DFT results

| Formula | Space group | System | Theory | Remark | Energy of formation [eV] |
|---|---|---|---|---|---|
| YNi4As2 | P42/mnm | neutral Y vacancy, 28-atom cell, from the pure elements | SevenNet-l3i5 (machine-learned potential) | - | 3.0 |
| Mg5Ag5Zn2 | C2/m | neutral Vac(Ag) center (13-fold site), 36-atom host supercell, chemical potentials taken from the elemental phases | DFT-r2SCAN | - | 0.9 |
| ScAg8Zn4 | C2/m | neutral Zn(Ag) center (14-fold site), 26-atom host supercell, chemical potentials taken from the elemental phases | DFT-PBEsol | - | 0.0 |
| ZrMo3C2N2 | C2/m | neutral C-on-N antisite, 32-atom cell, from the pure elements | DFT-PBEsol | - | 1.8 |
| Hf3S5Te | P31m | neutral Vac(Hf) center, 54-atom host supercell, chemical potentials taken from the elemental phases | rVV10 | doubtful: the cell, or its vacuum, may be too small for this result | 6.2 |
| SnSiGe2 | C222 | neutral Vac(Sn) center (site 2 of 2), 24-atom host supercell, chemical potentials taken from the elemental phases | SCAN+rVV10 | doubtful: it includes the strain energy of another functional's geometry | 2.9 |
| TaMoS3Se | P-3m1 | neutral Vac(Se) center, 36-atom host supercell, chemical potentials taken from the elemental phases | rMS-RPBEl | doubtful: it includes the strain energy of another functional's geometry | 1.9 |
| MnGa2S3Te | P1 | neutral Vac(S) center (site 2 of 3), 35-atom host supercell, chemical potentials taken from the elemental phases | DFT-HSE06 | doubtful: it includes the strain energy of another functional's geometry | 2.8 |
| Sr2Au2Sb | C2/m | neutral Sb-on-Au antisite, 30-atom cell, from the pure elements | PET-OMAD-S (machine-learned potential) | - | 0.0 |
| ScAuIn | P-62m | neutral Vac(Au) center (next to 3 In and 6 Sc), 27-atom host supercell, chemical potentials taken from the elemental phases | DFT-HSE06 | doubtful: it includes the strain energy of another functional's geometry | 2.4 |
| Pt4InP | P4/mmm | neutral Vac(Pt) center, 24-atom host supercell, chemical potentials taken from the elemental phases | DFT-PBEsol | - | 1.2 |
| Cd4HgS3Te2 | Cm | neutral Hg-on-Cd antisite (next to 3 S and 1 Te), 30-atom cell, from the pure elements | r²SCAN+D4 | - | 1.1 |
| MgSc3Pd12 | P4/mmm | neutral Vac(Pd) center (site 5 of 5), 32-atom host supercell, chemical potentials taken from the elemental phases | r²SCAN+D3(BJ) | - | 1.7 |
| Pd9Ni2Te | P4/mmm | neutral Te-on-Pd antisite (site 4 of 4), 24-atom cell, from the pure elements | MACE-MPA-0 (machine-learned potential) | - | -0.7 |
| YAgCuIn | F-43m | neutral Cu(Ag) center, 32-atom host supercell, chemical potentials taken from the elemental phases | DFT-r2SCAN | - | 0.0 |
| Sn3Ge8C3 | Cm | neutral Ge interstitial, 42-atom cell, from the pure elements | DFT-PBEsol | - | 0.8 |